B2 NiAl (110) [Pm-3m, No. 221], 4.1 Å film
functional: WC
remark: doubtful: it includes the strain energy of another functional's geometry
E_surf: 1.86 J/m^2

AlN (10-10), 8.1 Å film
functional: DFT-PBEsol
remark: doubtful: it includes the strain energy of another functional's geometry
E_surf: 2.28 J/m^2